hexagonal Hf(10-10)/trirutile Bi2MgO6(100) by r²SCAN+rVV10 with HSE06 band edges (remark: this method failed a lab check: a barrier's change between two metals on one substrate) → n-type barrier height -1.35 eV, p-type barrier height 2.42 eV
Ga on BeTe(001) by r²SCAN with HSE06 band edges (remark: this method failed a lab check: a barrier's change between two contacts on one III–V crystal; this method failed a lab check: a barrier's change between two nitrides or other such compounds on Si or Ge) → n-type barrier height 1.64 eV, p-type barrier height 0.766 eV
trigonal La2O3(0001) on a fluorite ThO2(111) substrate by r²SCAN+rVV10 → W_sep 2.17 J/m^2, minimum interfacial distance 2.38 Å, interface dipole (ID) -0.812 eV
tetragonal ZrSiSe(001) on a cubic SrTiO3(100) substrate by r²SCAN+rVV10 (remark: this method failed a lab check: work of separation) → W_sep 0.436 J/m^2